Within rev-vdW-DF2, SiH$_{3}$SiH$_{2}$SiH$_{2}$ adsorbed on Co/Si-terminated CoSi(100) precovered with 1.3 iPr-amd per nm² (1.56 nm² cell, iPr-amd: N,N'-diisopropylacetamidinate) is found to have a smallest bond length between Si of the adsorbate and Co of the surface of 2.30 angstrom, a nearest-neighbour distance from adsorbate Si to surface Si of 2.33 angstrom, a smallest bond length between H of the adsorbate and Co of the surface of 1.53 angstrom, a length of the longest Si-H bond within the adsorbed species of 1.83 angstrom and a maximum Si–Si bond distance in the adsorbate of 2.42 angstrom.

Within rev-vdW-DF2, SiH$_{2}$CH$_{3}$/CoSi$_{2}$(111) (Si-terminated) with 3.4 EtCp/nm² preadsorbed (surface cell area 1.49 nm²) (remark: the layer has a lower arrangement that the search missed) is found to have a smallest bond length between Si of the adsorbate and Co of the surface of 2.24 angstrom, a nearest-neighbour distance from adsorbate Si to surface Si of 2.51 angstrom, a smallest bond length between H of the adsorbate and Si of the surface of 1.70 angstrom, a d_C–H of the adsorbed species of 1.10 angstrom, a d_C–Si of the adsorbed species of 1.89 angstrom and a length of the longest Si-H bond within the adsorbed species of 1.68 angstrom.